{"compound": "triclinic CuNb2O6", "space_group": "P-1", "system": "evaluated at temperature T = 600 K", "method": "r²SCAN", "lattice thermal conductivity [W/(m K)]": 4.1, "isotopically pure lattice thermal conductivity [W/(m K)]": 4.1, "lattice thermal conductivity in 100 nm grains [W/(m K)]": 3.5, "lattice thermal diffusivity [mm²/s]": 1.4, "isochoric heat capacity [MJ/(m³ K)]": 3.06, "heat capacity weighted anharmonic linewidth percent of frequency": 4.4}
{"compound": "type-d KCuF3", "system": "evaluated at temperature T = 300 K", "method": "r²SCAN", "lattice thermal conductivity (a) [W/(m K)]": 1.8, "lattice thermal conductivity (b) [W/(m K)]": 1.8, "lattice thermal conductivity (c) [W/(m K)]": 2.6}
{"compound": "hexagonal SrCa4(PO4)3F", "space_group": "P63", "system": "evaluated at temperature T = 300 K", "method": "r²SCAN", "lattice thermal conductivity (a) [W/(m K)]": 1.4, "lattice thermal conductivity (b) [W/(m K)]": 1.4, "lattice thermal conductivity (c) [W/(m K)]": 1.7}
{"compound": "hexagonal AuIrS2", "space_group": "P63/mmc", "system": "evaluated at temperature T = 600 K", "method": "r²SCAN", "lattice thermal conductivity [W/(m K)]": 18, "isotopically pure lattice thermal conductivity [W/(m K)]": 18, "lattice thermal conductivity in 100 nm grains [W/(m K)]": 9.6, "lattice thermal diffusivity [mm²/s]": 8.5, "isochoric heat capacity [MJ/(m³ K)]": 2.08, "heat capacity weighted anharmonic linewidth percent of frequency": 0.92}
{"compound": "hexagonal KCr3Se3", "space_group": "P63/m", "system": "evaluated at temperature T = 600 K", "method": "r²SCAN", "lattice thermal conductivity [W/(m K)]": 1.0, "isotopically pure lattice thermal conductivity [W/(m K)]": 1.0, "lattice thermal conductivity in 100 nm grains [W/(m K)]": 0.89, "lattice thermal diffusivity [mm²/s]": 0.56, "isochoric heat capacity [MJ/(m³ K)]": 1.77, "heat capacity weighted anharmonic linewidth percent of frequency": 4.6}
{"compound": "orthorhombic KP", "space_group": "P212121", "system": "evaluated at temperature T = 300 K", "method": "r2SCAN+rVV10", "lattice thermal conductivity (a) [W/(m K)]": 1.7, "lattice thermal conductivity (b) [W/(m K)]": 0.88, "lattice thermal conductivity (c) [W/(m K)]": 0.89}
{"compound": "rhombohedral MnPS3", "space_group": "R-3", "system": "evaluated at temperature T = 600 K", "method": "r2SCAN+rVV10", "lattice thermal conductivity [W/(m K)]": 2.3, "isotopically pure lattice thermal conductivity [W/(m K)]": 2.3, "lattice thermal conductivity in 100 nm grains [W/(m K)]": 1.8, "lattice thermal diffusivity [mm²/s]": 1.2, "isochoric heat capacity [MJ/(m³ K)]": 1.95, "heat capacity weighted anharmonic linewidth percent of frequency": 4.5}
{"compound": "YScOSe2", "space_group": "P4/nmm", "system": "at 300 K", "method": "r²SCAN", "lattice thermal conductivity [W/(m K)]": 6.3, "isotopically pure lattice thermal conductivity [W/(m K)]": 6.5, "lattice thermal conductivity in 100 nm grains [W/(m K)]": 4.9, "lattice thermal diffusivity [mm²/s]": 3.5, "isochoric heat capacity [MJ/(m³ K)]": 1.79, "heat capacity weighted anharmonic linewidth percent of frequency": 1.6}